First-principles data

HLE17 gives GeS2 (space group I-42d, No. 122) (+1.5% axial strain in the [001] direction) a theoretical band gap of 3.03 eV. As measured, unstrained GeS2 (amorphous) has an optical gap of 3.15 eV. HSE06 hybrid DFT gives ordered AuAlS1.5Te0.5 (space group C2, No. 5) a theoretical band gap of 2.34 eV. DD-RSH-CAM predicts that ordered Ga0.25Al0.75P0.5Sb0.5 (space group Amm2, No. 38) (-2% axial strain in the [001] direction) has a theoretical band gap of 1.14 eV. r2SCANh gives BiNa2LaS4 (space group P-1, No. 2) (-3% axial strain in the [001] direction) a theoretical band gap of 3.23 eV. HSE06 hybrid DFT gives a sheet of PuI3 (remark: doubtful) a theoretical band gap of 2.24 eV. sX-LDA gives BiAs2InSe2Te4 (space group Pm, No. 6) ((001) plane strained biaxially by +3%) a theoretical band gap of 0.32 eV. mBEEF predicts that Al2PtRu (space group P4/mmm, No. 123) (P4/mmm configuration, 67% heteroatomic pairs) has a theoretical band gap of 0.00 eV. DFT-LDA gives ordered In0.875Ga0.125Sb0.625As0.375 (space group P3m1, No. 156) a theoretical band gap of 0.00 eV.